Calculated properties

formula	space group	theory	result
AlHg2CuSe4	I-4	LDA	elastic constant C44 30.53 GPa; Poisson's ratio (Hill average) 0.351; longitudinal speed of sound in a polycrystal 3.701 km/s; transverse speed of sound in a polycrystal 1.771 km/s; elastic Debye temperature 205.0 K
Al3GaPAs3	R3m	PET-OMAD-S (machine-learned potential)	elastic constant C44 32.13 GPa; Poisson's ratio (Hill average) 0.273; Vickers hardness (empirical estimate) 5.619 GPa; longitudinal speed of sound in a polycrystal 5.598 km/s; transverse speed of sound in a polycrystal 3.130 km/s; elastic Debye temperature 369.0 K
AlGa2In3P6	P3m1	PET-MAD-S 1.6 (machine-learned potential)	elastic constant C44 31.42 GPa; Poisson's ratio (Hill average) 0.275; Vickers hardness (empirical estimate) 5.769 GPa; longitudinal speed of sound in a polycrystal 5.416 km/s; transverse speed of sound in a polycrystal 3.019 km/s; elastic Debye temperature 351.9 K
Mg2Cd3Se2Te3	R3m	MACE-MPA-0+D3(BJ) (machine-learned potential)	elastic constant C44 10.06 GPa; Poisson's ratio (Hill average) 0.370; longitudinal speed of sound in a polycrystal 3.467 km/s; transverse speed of sound in a polycrystal 1.577 km/s; elastic Debye temperature 167.1 K
Mo3NbTa2C3	P3m1	PET-OMat-S (machine-learned potential)	elastic constant C44 89.17 GPa; Poisson's ratio (Hill average) 0.300; longitudinal speed of sound in a polycrystal 6.034 km/s; transverse speed of sound in a polycrystal 3.224 km/s; elastic Debye temperature 452.3 K
L12 Ir3Nb	-	r2SCAN	elastic constant C44 262.3 GPa; Poisson's ratio (Hill average) 0.236; longitudinal speed of sound in a polycrystal 5.809 km/s; transverse speed of sound in a polycrystal 3.413 km/s; elastic Debye temperature 458.0 K
PdNbZr2	P4/mmm	MACE-MPA-0 (machine-learned potential)	elastic constant C44 32.34 GPa; Poisson's ratio (Hill average) 0.369; longitudinal speed of sound in a polycrystal 4.617 km/s; transverse speed of sound in a polycrystal 2.106 km/s; elastic Debye temperature 262.4 K
Al2Ni3Ti	P4/mmm	PET-OMat-S (machine-learned potential)	elastic constant C44 92.70 GPa; Poisson's ratio (Hill average) 0.375
Hg4Cd2STe5	P3m1	PBEsol	elastic constant C44 12.12 GPa; Poisson's ratio (Hill average) 0.356; longitudinal speed of sound in a polycrystal 2.929 km/s; transverse speed of sound in a polycrystal 1.386 km/s; elastic Debye temperature 145.1 K
PtMgSi	F-43m	HSE06	elastic constant C44 28.71 GPa; Poisson's ratio (Hill average) 0.387; longitudinal speed of sound in a polycrystal 4.514 km/s; transverse speed of sound in a polycrystal 1.940 km/s; elastic Debye temperature 252.1 K
YCsSeTe	R3m	PET-OMat-S (machine-learned potential)	elastic constant C44 18.59 GPa; Poisson's ratio (Hill average) 0.249; longitudinal speed of sound in a polycrystal 3.320 km/s; transverse speed of sound in a polycrystal 1.919 km/s; elastic Debye temperature 191.4 K
AlB2P2As	I-4m2	PET-OMat-S (machine-learned potential)	elastic constant C44 97.61 GPa; Poisson's ratio (Hill average) 0.214; Vickers hardness (empirical estimate) 12.54 GPa; longitudinal speed of sound in a polycrystal 8.246 km/s; transverse speed of sound in a polycrystal 4.977 km/s; elastic Debye temperature 659.7 K